Calculated properties

According to PBEsol, a (0 1 0)-oriented surface of In₃AsSb₂ [Imm2] (13.5 Å film) has a surface energy per unit area of 0.44 J m⁻².
According to PET-MAD-S 1.6 (machine-learned potential), a (0 1 0)-oriented surface of ZrGa2-type TiAl₂ (18.2 Å film) has a surface energy per unit area of 1.70 J m⁻².
At the PBEsol level, a (1 0 0)-oriented surface of TaNbAsP [Imm2] (6.7 Å film) shows a surface energy per unit area of 2.65 J m⁻².
According to PET-OMat-S (machine-learned potential), the (11-20) surface of TiTaC [P3m1] (10.7 Å film) has a surface energy per unit area of 2.84 J m⁻².
According to PBE, the (11-20) surface of MgAl2N2 [R-3m] (4.5 Å film) has a surface energy per unit area of 1.79 J m⁻².
At the PET-MAD-S 1.6+D3(BJ) (machine-learned potential) level, a (1 0 0)-oriented surface of BaZnPF [P4/nmm] (6.3 Å film) shows a surface energy per unit area of 0.91 J m⁻².
According to SCAN, a (1 0 0)-oriented surface of RbGeCl₃ [P2₁/m] (5.5 Å film) (remark: doubtful: it includes the strain energy of another functional's geometry) has a surface energy per unit area of 0.12 J m⁻².
At the revPBE level, the (100) surface of ZrO2 [P42/nmc] (9.1 Å film) (remark: doubtful: it includes the strain energy of another functional's geometry) shows a surface energy per unit area of 1.16 J m⁻². Measurements on ZrO2 (tetragonal, P42/nmc) find a mean surface energy of 0.9 J/m² (powder, nanostructure, surface enthalpy, nanocrystalline, area from XRD crystallite size, oxide melt solution calorimetry).